At the LDA level, a gallium-I(010) slab (11.5 Å film) shows a work function of 4.59 eV. Measurements on Ga (orthorhombic, Cmce) find a work function of 4.2 eV.

At the r2SCAN level, a neutral Cs monovacancy (VCs) in cubic CsO4Cl (24-atom cell) shows a net spin moment of the cell of 1 μB and a largest spin moment on one atom of 0.073 μB.

According to r2SCAN, alpha-quartz silica (remark: doubtful: it includes the strain energy of another functional's geometry) has a formation energy of -3.05 eV per atom. Experimentally, SiO2 (P3121) has a formation enthalpy of -217.5 kcal/mol (quartz, 298 K).

According to PET-OMat-S (machine-learned potential), SnBiSbTe4 [R3m, rhombohedral] (remark: doubtful: it includes the strain energy of another functional's geometry) has a formation energy of -0.21 eV per atom.

At the MACE-MPA-0+D3(BJ) (machine-learned potential) level, Sr4Hf3ZrO12 [P4/m] shows a formation energy of -3.60 eV per atom.

At the LDA level, a Ca4Bi2O(100) slab [I4/mmm, tetragonal] (4.7 Å film) shows a computed smallest direct gap of 1.060 eV.

According to r²SCAN+rVV10, Rb substituting for Cs in Cs2MnTe2 [C2/c] (1 in 12) has a computed widest gap near the Fermi level of 2.523 eV and a computed gap between filled and empty levels of 2.523 eV.

According to r2SCAN, Al5Sb2P2As [C2] (remark: doubtful: it includes the strain energy of another functional's geometry) has a formation energy of -0.49 eV per atom.

At the rev-vdW-DF2 level, a nanosheet of MnFeP2S6 [C2, monoclinic] (1 layer) shows a formation energy of -0.33 eV per atom.

According to LDA, a neutral interstitial H atom (H_i) in WGeSi [I4mm, tetragonal] (27-atom cell) has a density of states within about 0.4 eV of the Fermi level of 0.192 states/eV per atom.

According to PBE, a neutral Si-on-Ge antisite (site 4 of 5) in SnGe5Si2 [R3m] (32-atom cell, from the pure elements) has a formation energy of 0.07 eV.

At the PBEsol+D3 level, PbSiCS [R3m] shows an elastic constant C11 of 86.31 GPa, an elastic constant C12 of 39.14 GPa, an elastic constant C13 of 8.01 GPa, an elastic constant C33 of 34.00 GPa and an elastic constant C44 of -7.80 GPa.

According to r²SCAN+D3(BJ), a nanosheet of CdI2-type platinum dioxide (2 layers) has a mean distance to the nearest neighbour of 2.034 Å, a height between the outermost atoms of 6.022 Å and a mean spacing of the layers of 4.138 Å.

According to revTPSS, HfZr2TiNbN5 [Imm2, orthorhombic] has a computed band gap of 0.00 eV.

At the PBEsol level, pyrochlore-type lanthanum zirconate shows a density of 6.139 g/cm³, a mean distance to the nearest neighbour of 2.159 Å, a lattice constant a of 10.74 Å and a mean distance from La to its 8 nearest neighbours of 2.540 Å. When La2Zr2O7 (Fd-3m) is measured, the density is 6.05 g/cm³ and a = 10.793 Å (298 K).

According to PBE, AlIn2GaO6 [R3, rhombohedral] (remark: doubtful) has a hole mass (harmonic mean over directions) of 1.942 m_e.